DFT results

We ran r²SCAN+rVV10 and r²SCAN on AsCd<sub>2</sub>P<sub>3</sub>Sn<sub>2</sub> (C2) and found that its strongest IR peak position is 280 1/cm, its IR intensity of the most intense mode is 435 km/mol, its total intensity of the IR-active modes is 2474 km/mol and its wavenumber of the highest-lying longitudinal polar phonon is 353 1/cm.
When Cu<sub>2</sub>La<sub>2</sub>O<sub>2</sub>SSe (P4mm) is calculated with DFT-r2SCAN, the strongest IR peak position is 308 1/cm, the IR intensity of the most intense mode is 2633 km/mol, the total intensity of the IR-active modes is 5438 km/mol and the wavenumber of the highest-lying longitudinal polar phonon is 551 1/cm.
We ran DFT-r2SCAN on 19H-silicon carbide and found that its strongest IR peak position is 800 1/cm, its IR intensity of the most intense mode is 1649 km/mol, its total intensity of the IR-active modes is 2590 km/mol and its wavenumber of the highest-lying longitudinal polar phonon is 978 1/cm. Measurements on SiC (3C, F-43m) find a zone-centre LO phonon of 973.6 cm⁻¹ (6 K, Raman scattering).
When O<sub>8</sub>P<sub>2</sub>SrTi (C2/m) is calculated with DFT-r2SCAN, the strongest IR peak position is 929 1/cm, the IR intensity of the most intense mode is 3233 km/mol, the total intensity of the IR-active modes is 14194 km/mol and the wavenumber of the highest-lying longitudinal polar phonon is 1199 1/cm.
When Ba<sub>3</sub>ClInS<sub>4</sub> (I4/mcm) is calculated with r²SCAN+rVV10 and r²SCAN, the strongest IR peak position is 341 1/cm, the IR intensity of the most intense mode is 576 km/mol, the total intensity of the IR-active modes is 2892 km/mol and the wavenumber of the highest-lying longitudinal polar phonon is 379 1/cm.
When FeLa<sub>2</sub>O<sub>7</sub>Sb (Imma) is calculated with r²SCAN+U and HSE06, the strongest IR peak position is 309 1/cm, the IR intensity of the most intense mode is 1884 km/mol, the total intensity of the IR-active modes is 10258 km/mol and the wavenumber of the highest-lying longitudinal polar phonon is 691 1/cm.
We ran DFT-r2SCAN on LiYSiO4 (P21/c) and found that its strongest IR peak position is 905 1/cm, its IR intensity of the most intense mode is 788 km/mol, its total intensity of the IR-active modes is 4731 km/mol and its wavenumber of the highest-lying longitudinal polar phonon is 1036 1/cm.
When iron disilicide (FeSi<sub>2</sub>) (Cmce) is calculated with DFT-r2SCAN, the strongest IR peak position is 339 1/cm, the IR intensity of the most intense mode is 1000 km/mol, the total intensity of the IR-active modes is 4672 km/mol and the wavenumber of the highest-lying longitudinal polar phonon is 516 1/cm.
When AgScP2O7 (C2) is calculated with DFT-r2SCAN, the strongest IR peak position is 1098 1/cm, the IR intensity of the most intense mode is 1569 km/mol, the total intensity of the IR-active modes is 10308 km/mol and the wavenumber of the highest-lying longitudinal polar phonon is 1230 1/cm.
We ran r²SCAN+rVV10 and r²SCAN on CdC<sub>2</sub>H<sub>3</sub>PO<sub>3</sub>·H<sub>2</sub>O (Pmn2<sub>1</sub>) and found that its strongest IR peak position is 3518 1/cm, its IR intensity of the most intense mode is 1089 km/mol, its total intensity of the IR-active modes is 6115 km/mol and its wavenumber of the highest-lying longitudinal polar phonon is 3541 1/cm.
When Cs4Mn2PdF12 (I41/amd) is calculated with r²SCAN+U and HSE06, the strongest IR peak position is 586 1/cm, the IR intensity of the most intense mode is 898 km/mol, the total intensity of the IR-active modes is 3897 km/mol and the wavenumber of the highest-lying longitudinal polar phonon is 647 1/cm.
When double perovskite Ca<sub>2</sub>GaO<sub>6</sub>Ta is calculated with DFT-r2SCAN, the strongest IR peak position is 229 1/cm, the IR intensity of the most intense mode is 1300 km/mol, the total intensity of the IR-active modes is 10377 km/mol and the wavenumber of the highest-lying longitudinal polar phonon is 756 1/cm.
We ran r²SCAN+U+rVV10 and HSE06 on NiRh2F12 (P-1) and found that its strongest IR peak position is 567 1/cm, its IR intensity of the most intense mode is 1093 km/mol, its total intensity of the IR-active modes is 3983 km/mol and its wavenumber of the highest-lying longitudinal polar phonon is 726 1/cm.
When O<sub>9</sub>V<sub>2</sub>Zn<sub>4</sub> (P-3c1) is calculated with DFT-r2SCAN, the strongest IR peak position is 583 1/cm, the IR intensity of the most intense mode is 6402 km/mol, the total intensity of the IR-active modes is 17223 km/mol and the wavenumber of the highest-lying longitudinal polar phonon is 776 1/cm.
We ran DFT-r2SCAN on cubic lanthanum gallate and found that its strongest IR peak position is 269 1/cm, its IR intensity of the most intense mode is 1879 km/mol, its total intensity of the IR-active modes is 4458 km/mol and its wavenumber of the highest-lying longitudinal polar phonon is 716 1/cm.
We ran DFT-r2SCAN on CCaCsFO<sub>3</sub> (P-62m) and found that its strongest IR peak position is 1434 1/cm, its IR intensity of the most intense mode is 2507 km/mol, its total intensity of the IR-active modes is 3988 km/mol and its wavenumber of the highest-lying longitudinal polar phonon is 1531 1/cm.
We ran r²SCAN+rVV10 and PBEsol+U on As<sub>2</sub>Ba<sub>2</sub>Mn (Ibam) and found that its strongest IR peak position is 99 1/cm, its IR intensity of the most intense mode is 259 km/mol, its total intensity of the IR-active modes is 1199 km/mol and its wavenumber of the highest-lying longitudinal polar phonon is 221 1/cm.
When CaLaCuSe3 (Cmcm) is calculated with r²SCAN+rVV10 and r²SCAN, the strongest IR peak position is 165 1/cm, the IR intensity of the most intense mode is 554 km/mol, the total intensity of the IR-active modes is 1583 km/mol and the wavenumber of the highest-lying longitudinal polar phonon is 233 1/cm.
When α-iron tetraphosphide is calculated with DFT-r2SCAN, the strongest IR peak position is 364 1/cm, the IR intensity of the most intense mode is 455 km/mol, the total intensity of the IR-active modes is 1986 km/mol and the wavenumber of the highest-lying longitudinal polar phonon is 521 1/cm.
When BaBiFMn (P4/nmm) is calculated with r²SCAN+rVV10 and PBEsol+U, the strongest IR peak position is 238 1/cm, the IR intensity of the most intense mode is 421 km/mol, the total intensity of the IR-active modes is 988 km/mol and the wavenumber of the highest-lying longitudinal polar phonon is 310 1/cm.
We ran r²SCAN+U and HSE06 on MnO<sub>7</sub>TeV<sub>2</sub> (P-1) and found that its strongest IR peak position is 523 1/cm, its IR intensity of the most intense mode is 2187 km/mol, its total intensity of the IR-active modes is 8646 km/mol and its wavenumber of the highest-lying longitudinal polar phonon is 941 1/cm.
We ran DFT-r2SCAN on calcite calcium carbonate (R-3c) and found that its strongest IR peak position is 1411 1/cm, its IR intensity of the most intense mode is 2898 km/mol, its total intensity of the IR-active modes is 3814 km/mol and its wavenumber of the highest-lying longitudinal polar phonon is 1560 1/cm.
We ran r²SCAN+U and HSE06 on MoO<sub>6</sub>TaZn<sub>2</sub> (P2<sub>1</sub>/m) and found that its strongest IR peak position is 593 1/cm, its IR intensity of the most intense mode is 1094 km/mol, its total intensity of the IR-active modes is 10489 km/mol and its wavenumber of the highest-lying longitudinal polar phonon is 746 1/cm.
When InPO4 (Pnma) is calculated with DFT-r2SCAN, the strongest IR peak position is 932 1/cm, the IR intensity of the most intense mode is 1017 km/mol, the total intensity of the IR-active modes is 4473 km/mol and the wavenumber of the highest-lying longitudinal polar phonon is 1193 1/cm.
When CoO<sub>9</sub>Se<sub>3</sub>Sr<sub>2</sub> (P-1) is calculated with r²SCAN+U and HSE06, the strongest IR peak position is 733 1/cm, the IR intensity of the most intense mode is 975 km/mol, the total intensity of the IR-active modes is 6853 km/mol and the wavenumber of the highest-lying longitudinal polar phonon is 849 1/cm.
We ran DFT-r2SCAN on α-Bi2O3 (P21/c) and found that its strongest IR peak position is 189 1/cm, its IR intensity of the most intense mode is 843 km/mol, its total intensity of the IR-active modes is 5363 km/mol and its wavenumber of the highest-lying longitudinal polar phonon is 568 1/cm.
We ran r²SCAN+rVV10 and r²SCAN on I<sub>4</sub>Tl<sub>2</sub>Zn (P2<sub>1</sub>) and found that its strongest IR peak position is 176 1/cm, its IR intensity of the most intense mode is 96.8 km/mol, its total intensity of the IR-active modes is 524 km/mol and its wavenumber of the highest-lying longitudinal polar phonon is 190 1/cm.
We ran DFT-r2SCAN on BiO<sub>6</sub>PtSb (P-31c) and found that its strongest IR peak position is 498 1/cm, its IR intensity of the most intense mode is 3265 km/mol, its total intensity of the IR-active modes is 7442 km/mol and its wavenumber of the highest-lying longitudinal polar phonon is 656 1/cm.
We ran r²SCAN+rVV10 and r²SCAN on Cd<sub>4</sub>HgS<sub>5</sub> (R3m) and found that its strongest IR peak position is 236 1/cm, its IR intensity of the most intense mode is 1076 km/mol, its total intensity of the IR-active modes is 3042 km/mol and its wavenumber of the highest-lying longitudinal polar phonon is 299 1/cm.
We ran r²SCAN+U and HSE06 on perovskite HoO<sub>3</sub>V and found that its strongest IR peak position is 381 1/cm, its IR intensity of the most intense mode is 656 km/mol, its total intensity of the IR-active modes is 4875 km/mol and its wavenumber of the highest-lying longitudinal polar phonon is 740 1/cm.
When Al<sub>4</sub>O<sub>7</sub>Sn (Pmn2<sub>1</sub>) is calculated with DFT-r2SCAN, the strongest IR peak position is 714 1/cm, the IR intensity of the most intense mode is 1458 km/mol, the total intensity of the IR-active modes is 8245 km/mol and the wavenumber of the highest-lying longitudinal polar phonon is 1013 1/cm.
We ran DFT-r2SCAN on Ba<sub>2</sub>Lu<sub>2</sub>O<sub>5</sub> (P4/mmm) and found that its strongest IR peak position is 232 1/cm, its IR intensity of the most intense mode is 2498 km/mol, its total intensity of the IR-active modes is 6776 km/mol and its wavenumber of the highest-lying longitudinal polar phonon is 767 1/cm.